DFT results

Ga3Al2N4P [R3m] (at 9 GPa) was studied in DFT (r2SCAN), where its average volume per atom equals 11.9 Å³/atom.